Calculated properties

Within HSE06 (relaxed in HSE06), an interstitial N2 molecule in amorphous Ga-Zn oxide (Ga:Zn = 2:1) (at a site beside a void where it rests at charge 0 as an N2 molecule, with N bonded to no metal, and N bonded to no metal, Fermi level at the conduction band minimum, against N2 gas) (remark: a learned potential made the glass; not checked against measurements; without dispersion; one site in one model) is found to have a formation energy in charge state 0 of 0.63 eV.